First-principles data

rhombohedral Sc<sub>4</sub>Ag<sub>2</sub>HgAl (space group R-3m), on the lattice of Sc4Ag2ZnAl
functional: DFT-PBEsol
computed E<sub>g</sub>: 0.00 eV

cubic Ba<sub>4</sub>P<sub>2</sub>S (space group Fd-3m)
functional: PET-OMAD-S (machine-learned potential)
ΔE<sub>f</sub>: -1.24 eV per atom

orthorhombic Fe<sub>5</sub>CoNi<sub>4</sub> (space group Cmmm)
functional: EAM (force field)
remark: without LO-TO splitting
highest-frequency Γ mode without LO–TO splitting: 297 1/cm

cubic yttrium hexaboride (space group Pm-3m)
functional: HSE12s
computed E<sub>g</sub>: 0.00 eV